Cl at the bcc Mo Σ5(001) twist boundary, interstitial, 1.01 solute atoms/nm² by r2SCAN -> shortest Cl-Mo distance 2.36 Å, Bader charge of the Cl solute -0.98 e, expansion normal to the boundary, relative to the clean one 0.13 Å